{"formula": "α-PbSnF4", "sg": "P4/nmm", "xc": "r2SCAN+rVV10", "ΔE relative to the C2221 (form 1) polymorph [meV/atom]": -44.98}